First-principles data

AlMe2Cl adsorbed on bare θ-TaN(0001), ending in Ta, coverage 1.12 per nm², intact by vdW-DF2 (remark: the surface is metastable, as it has a lower form; at best metastable, as a reacted form is lower in r2SCAN+rVV10) → minimum Cl-Ta distance between adsorbate Cl and surface Ta 2.57 angstrom